Calculated properties

Within r2SCAN+D3(BJ), Li4H16AsP3C4O12 in P1, #1 (remark: doubtful) is found to have a hole conductivity effective mass (directional harmonic mean) of 7.227 m_0.

Within PET-OMAD-S (machine-learned potential), the (001) surface of palladium tin sulfide (PdSnS) in P213, #198 (thickness t = 12.2 Å) is found to have a surface energy of 0.79 J/m².

rubidium palladium hydride (Rb2PdH4) in P42/mnm, #136 was studied in BLYP, where its shear modulus (VRH average) equals 4.91 GPa, its E_VRH equals 12.81 GPa, its single-crystal elastic constant C11 equals 18.39 GPa, its single-crystal elastic constant C12 equals 10.07 GPa, its single-crystal elastic constant C13 equals 6.10 GPa and its single-crystal elastic constant C33 equals 17.97 GPa.

Within PET-OMat-S (machine-learned potential), La4N2SSe2 in C2/m, #12 is found to have a volume per atom of 24.7 Å3/atom.

The (11-20) surface of InGa3BP5 in R3m, #160 (thickness t = 3.8 Å) was studied in HSE06 hybrid DFT, where its mean nearest-neighbour (NN) spacing equals 2.189 angstrom, its distance between the top and bottom atomic planes of the slab equals 2.825 angstrom and its min. internuclear distance equals 1.871 angstrom.

S-site Sb (Sb_S) (site 3 of 5) in tin platinum sulfide (Sn4PtS10) in P-3m1, #164 (1/30 substitution) was studied in HSE06+D3(BJ) (remark: doubtful), where its computed max. energy gap near EF equals 0.628 eV, its cell spin magnetic moment equals 0.000 μ_B and its maximum atom-resolved spin moment equals 0.000 μ_B.

Within PET-OMat-S (machine-learned potential), MoBiO4 in Pnc2 (remark: without LO-TO splitting) is found to have an ω_max(Γ) of 720 cm-1.

cadmium zinc selenide (Cd5ZnSe6) in P1, #1 was studied in HSE06 hybrid DFT, where its computed max. energy gap near EF equals 1.589 eV and its computed E_gap (HOMO-LUMO) equals 1.589 eV.

Within r2SCAN+SOC, the (100) surface of In4AlPSb4 in Imm2 (8.9 Å film) (remark: doubtful: it includes the strain energy of another functional's geometry) is found to have a surface energy of 0.44 J/m².

The (110) surface of intermetallic Y4RhNi in C2/c, #15 (thickness t = 12.4 Å) was studied in r2SCAN meta-GGA, where its computed energy gap equals 0.00 eV.

Within r2SCAN+D3(BJ)-ATM, a sheet of InSbSe3 in P3m1, #156 (number of layers: 2) is found to have a cleavage energy of 0.28 J/m².

The (010) surface of lanthanum oxide (LaO2) in Amm2, #38 (thickness t = 5.6 Å) was studied in DFT (PBEsol), where its electron affinity χ equals 2.53 eV.

Within r2SCAN+rVV10, a neutral Rh vacancy in Ti3Rh2NiGaAl2 in Amm2 (27-atom cell, from the pure elements) is found to have an E_form of 3.48 eV.

The (11-20) surface of KInSbH in R3m, #160 (thickness t = 11.3 Å) was studied in HISS, where its computed Eg (direct) equals 2.019 eV.

Within DFT (PBEsol), La3AgAl3Ge2 in P-62m is found to have a computed energy gap of 0.00 eV.

The (100) surface of HfTi2SiO8 in Cmm2, #35 (thickness t = 9.6 Å) was studied in DFT (PBEsol), where its surface energy equals 0.93 J/m².

Mg-site Ta (Ta_Mg) in magnesium boride (MgB4) in Pnma, #62 (1/8 substitution) was studied in r2SCAN meta-GGA, where its ΔE_sub equals 2.79 eV.

N-site O (O_N) in lanthanum nickel nitride (La2NiN2) in I4/mmm, #139 (1/10 substitution) was studied in OFR2 (remark: doubtful: it includes the strain energy of another functional's geometry), where its ΔE_sub equals -2.87 eV.

Within optPBE-vdW, Sr4SiGeO8 in F222, #22 (remark: doubtful: it includes the strain energy of another functional's geometry) is found to have a mixing energy relative to Sr2GeO4 and Sr2SiO4 in the Fddd structure of 3.700 meV per atom.

Within DFT (PBEsol), Rb2PdF3Cl in Amm2, #38 (remark: doubtful) is found to have a conduction-band effective mass of 2.03 m_0.

The (100) surface of Ge2Si5 in C2/m, #12 (hydrogen-terminated film, 15.7 Å thick) was studied in HSE06 hybrid DFT, where its ionization potential (IP) equals 4.95 eV.

Within HSE06+D3(BJ), a sheet of AlPSe3 in R3, #146 (1 layer thick) (remark: doubtful: it includes the strain energy of another functional's geometry) is found to have a ΔHf of -0.34 eV atom⁻¹.

Within DFT (PBEsol), the (001) surface of americium iodide (AmI2) in P21/c, #14 (thickness t = 15.2 Å) is found to have an electron affinity χ of 2.81 eV.

indium tin oxide (InSnO3) in P-31m, #162 was studied in r2SCAN meta-GGA, where its median photon energy of the optical transitions equals 6.609 eV.